Calculations on a Zn-on-Cu substitution (Zn_Cu) (6-fold site) in Cu4BaP2 (R-3m) (1 in 16) with PBEsol yield a near-Fermi-level density of states (DOS, window half-width ≈ 0.4 eV) of 0.261 states/eV per atom.
Calculations on a (001)-oriented surface of BiRuPb2O6 (P21/c) (8.3 Å film) with SevenNet-l3i5 (machine-learned potential) (remark: not the ground state) yield a surface energy per unit area of 0.43 J/m².
Calculations on a (100)-oriented surface of SnSr2Sb2 (P4/mbm) (16.4 Å film) with HSEsol+SOC (remark: doubtful) yield a work function Φ of 3.14 eV.
Calculations on a neutral Al vacancy defect (v_Al) in AlBa3N3 (P63/m) (42-atom cell, from the pure elements) with HSE06 (remark: doubtful: it includes the strain energy of another functional's geometry) yield a defect formation energy of 5.76 eV.